Simulation summary

DFT (r2SCAN) predicts that an O atom (bonded to 1 In and 2 Ga; 2.55 Å from the defect) at an O vacancy (charge 0; the missing O was bonded to 2 Ga and 2 Zn; nearest metals Ga at 1.2 Å, Zn at 1.8 Å, Zn at 1.9 Å, Ga at 2.6 Å and Ga at 2.9 Å) in low-density amorphous InGaZnO₄ (5.53 g/cm³) (remark: such values missed their lab check; a learned potential made the glass) has a ¹⁷O quadrupolar coupling constant C_Q of 5.02 MHz and an asymmetry parameter η of the electric field gradient tensor of 0.34.